Calculated properties

Formula, Symmetry, System, Functional, Remark, Calculated width of the largest electronic gap close to E_F [eV], Calculated HOMO-LUMO gap [eV], expt.
Ba2 Bi1 Lu1 O6, C2/m, "Vac(O)[0] (4-fold site), 30-atom cell", DD-r2SCANH, "doubtful: the cell, or its vacuum, may be too small for this result", 2.736, 2.736, -
Ag1 La1 S2 Sr1 Te1, Cmcm, "Sᵢ[0], 36-atom cell", r2SCAN, -, 1.547, 1.547, -
wurtzite aluminum nitride, P6₃mc, -, r2SCAN-L, -, 4.594, 4.594, "band gap = 6.2 eV (2H, 300 K)"
thortveitite-type indium disilicate, -, "Li(In), 1 in 6", vdW-DF2, -, 2.933, 0.000, -